{"formula": "α-cristobalite SiO2(101) with 4.9 single silanols per nm²", "case": "band of the O-H stretch of weakly hydrogen-bonded OH bonded to Si (2 modes per cell) at the reacting site after the step Al-O-H* + HfCl4 → Al-O-HfCl3* + HCl (earlier: AlMe3 monomer binds at O-H and loses Me as CH4, then H2O replaces the grafted group's Me with OH, releasing CH4 (twice)), 1.6 nm² cell", "xc": "rev-vdW-DF2", "remark": "the product may have lower forms", "mean bond length ⟨r⟩ of the stretching bonds [Å]": 0.977}